Simulation summary

Within r2SCAN, an H atom (neighbours Ga at 1.60 Å (which has 4 O), In at 2.08 Å (5 O); nearest O at 2.51 and 2.54 Å) at interstitial H (charge -1; as H on metal; nearest metals Ga at 1.6 Å, In at 2.1 Å, Zn at 2.9 Å, Zn at 3.4 Å and Zn at 3.4 Å) in amorphous In-Ga-Zn oxide (In:Ga:Zn = 1:2:1) (remark: such values missed their lab check, which had only other elements; a learned potential made the glass; usually not the lowest form at this charge; includes a lasting rearrangement of the glass) is found to have a NQCC C_Q for ²H of 0.089 MHz and an EFG asymmetry parameter η of 0.07.